When Cu2CdGeTe4 [I-42m, no. 121] is calculated with HSE06, the theoretical minimum direct band gap is 0.696 eV.